| Compound | Symmetry | Method | Remark | E_form [eV atom⁻¹] |
|---|---|---|---|---|
| GaSc3Se3Te3 | Pm | DFT-LDA | doubtful: it includes the strain energy of another functional's geometry | -1.2 |